Crystal	Case	Theory	Remark	Activation barrier (from the adsorbed state) [eV]	Transition-state energy (relative to the separated reactants) [eV]	Reverse barrier (from the adsorbed products) [eV]	Overall barrier (largest rise from any state to a later one, desorption included) [eV]
hydroxylated α-cristobalite SiO2(101) with 4.9 single silanols per nm²	reaction O-Cu(hfac)* + N2H4 → O-Cu(NHNH2)* + Hhfac (co-reactant's ligand exchange; following O-H* + Cu(hfac)2 → O-Cu(hfac)* + Hhfac; the grafted Cu is bonded to one O of the surface), cell cross-section 1.63 nm² parallel to the surface	RPBE//r²SCAN+rVV10	r2SCAN+rVV10 missed its lab check on barriers	1.36	0.59	0.18	1.36